Simulation summary

1. Hf₂CI₂ [P-3m1]: r2SCAN+rVV10 formation enthalpy -0.98 eV per atom
2. NaTaN2 [Pna21]: r2SCAN+rVV10 formation enthalpy -1.12 eV per atom
3. Y₃InN [Pm-3m]: r2SCAN formation enthalpy -1.18 eV per atom
4. Sc₄ZrN₅ [I4/mmm]: PBEsol formation enthalpy -2.08 eV per atom
5. ilmenite-type CuVO₃ [R-3]: r2SCAN formation enthalpy -1.92 eV per atom
6. SnTe8 [P3121]: r2SCAN+rVV10 formation enthalpy 0.00 eV per atom
7. Ca₇La₁₆BeSn₈O₄₈ [P1]: HSE06 formation enthalpy -2.88 eV per atom
8. ZnBe₂O₃ [Cmc2₁]: r2SCAN formation enthalpy -2.51 eV per atom
9. ZnBeS₂ [P4₁2₁2]: r2SCAN+rVV10 formation enthalpy -1.03 eV per atom
10. FrScTe₂ [C2/c]: r2SCAN formation enthalpy -1.37 eV per atom
11. Mn₃Ir₅ [Cmmm]: r2SCAN formation enthalpy -0.33 eV per atom
12. TlInTeSe4 [I-4]: r2SCAN+rVV10 formation enthalpy -0.33 eV per atom
13. BeSnAsP [I212121]: r2SCAN+rVV10 formation enthalpy -0.27 eV per atom
14. Pb₁₅NiS₃₂ [P1], spin-restricted: HSE06 formation enthalpy -0.31 eV per atom
15. Li17Al17As4Se8S20 [P-42m]: r2SCAN formation enthalpy -1.29 eV per atom
16. CsNi₃Ge₂Si₂ [R-3m], spin-restricted: r2SCAN+rVV10 formation enthalpy -0.28 eV per atom
17. RbHgF₃ [Pnma]: HSE06 formation enthalpy -2.03 eV per atom
18. VO2F [P21/c]: r2SCAN+U+rVV10 formation enthalpy -2.46 eV per atom
19. V₇SiO₂₀ [P-1]: r2SCAN+U formation enthalpy -2.26 eV per atom
20. Li₁₈CaMg₂Hf₆Zr₆N₂₄ [P-3m1]: r2SCAN formation enthalpy -1.41 eV per atom
21. Ca₂Hg₅In [Amm2]: r2SCAN+rVV10 formation enthalpy -0.44 eV per atom
22. RuCu₂Al₂ [I4/mmm]: r2SCAN formation enthalpy -0.48 eV per atom
23. RbZr4Cl5 [P2/c]: r2SCAN+rVV10 formation enthalpy -1.71 eV per atom
24. La2NpO6 [Fddd], no spin: r2SCAN formation enthalpy -3.44 eV per atom